First-principles data

When the reaction NH2N(CH3)2(g) → NH2* + N(CH3)2* (dissociative adsorption; NH2 goes to the N rest atom and N(CH3)2 to the Al adatom) at an adatom and the nearest rest atom (bare Al and bare N) on Al-adatom-stabilized clean AlN(000-1)-(2×2) surface (in-plane supercell area 1.00 nm²) is calculated with r²SCAN+rVV10, the Bader charge of the reacting Al atom at the transition state is 2.49 e. We ran r²SCAN+rVV10 on the ligand transfer F* + SiHCl(CH3)2 → H* + SiFCl(CH3)2, which hands H to a top Al atom (originally bonded to 5 F) on surface site with coordination number 5 on α-AlF$_{3}$(01-12) (1.92 nm² slab cell) and found that its Bader charge of the reacting Al atom at the transition state is 2.58 e, its Bader charge of the reacting F atom at the transition state is -0.92 e, its Bader charge of the reacting Si atom at the transition state is 2.96 e and its Bader charge of the reacting H atom at the transition state is -0.70 e.